Calculated properties

HSE06 run on HgKRbSb in F-43m, cubic (remark: doubtful: it includes the strain energy of another functional's geometry) finished: energy of formation = -0.25 eV per atom
r2SCAN run on O6ScV2 in C2/m, monoclinic finished: volume = 13.4 Å³ per atom
LAK run on CFe2SnW in P4/mmm, tetragonal finished: net moment = 0.81 μB per atom
r2SCAN run on Ge2SSe in P4/mmm finished: density = 5.087 g/cm³, mean distance to the nearest neighbour = 2.755 Å, lattice constant a = 3.896 Å, lattice constant c = 5.511 Å, mean distance from the Ge site to its 6 nearest neighbours = 2.755 Å
SCAN+rVV10 run on AlGa6N3Sb4 in R3m, rhombohedral finished: density of states within about 0.4 eV of the Fermi level = 0.201 states/eV per atom
PET-OMat-S (machine-learned potential) run on In2Ni3 in P-3m1, trigonal finished: bulk modulus = 110 GPa
PET-MAD-S 1.6 (machine-learned potential) run on TiNi3SiGe in P-6m2, at 4 GPa finished: volume = 12.2 Å³ per atom
PBEsol run on CuLa4O7 in C2/m, monoclinic, under 10 GPa finished: calculated band gap = 0.00 eV
PBEsol run on Co2MnPb in Fm-3m, cubic, [001] axis strained uniaxially by -0.75% (remark: doubtful) finished: spin polarisation near the Fermi level = 48.39 %
PBEsol run on La6O12U in R-3, rhombohedral finished: lowest optical phonon at the zone centre (negative if imaginary) = 90.65 cm⁻¹, mean electronic relative permittivity = 4.684, long-wavelength refractive index (mean over directions) = 2.164, birefringence (extraordinary less ordinary index) = -0.064
SevenNet-l3i5 (machine-learned potential) run on CuIrS4 in Cmmm, orthorhombic finished: energy of formation = -0.01 eV per atom
PET-OMat-S (machine-learned potential) run on Co2Ni5W5 in C2/m, monoclinic finished: lowest optical phonon at the zone centre (negative if imaginary) = 91.75 cm⁻¹
MACE-MPA-0 (machine-learned potential) run on Be2Mg2Te5Zn in R3m, rhombohedral, under 1 GPa finished: volume = 22.3 Å³ per atom
PBEsol run on Hf3MoC4 in I4/mmm finished: elastic constant C33 = 590.2 GPa, elastic constant C44 = 172.4 GPa, Poisson's ratio (Hill average) = 0.205, longitudinal speed of sound in a polycrystal = 6.676 km/s, transverse speed of sound in a polycrystal = 4.066 km/s, elastic Debye temperature = 590.6 K
PBEsol run on AgCuSiTe4Zn in I-4, tetragonal finished: energy of formation = -0.12 eV per atom
HSE06 run on U3ReO12 in Im-3m, +0.75% biaxial strain in the (110) plane finished: largest spin moment on one atom = 0.298 μB